Computed values

[hybrid DFT (HSE06)] TiSn3O8 [C222] (remark: doubtful: it includes the strain energy of another functional's geometry): enthalpy of mixing ΔH_mix from the I41/amd end members TiO2 and SnO2 = 17.81 meV/atom